{"formula": "tetragonal Cs2ZnF4", "sg": "I4/mmm", "xc": "r2SCAN, of the electrons alone, at long wavelengths", "double refraction": 0.006, "refractive index n": 1.569}
{"formula": "Li2TiO3", "sg": "Pmmn", "xc": "hybrid DFT (HSE06)", "net magnetic moment μ [μB per atom]": 0.00}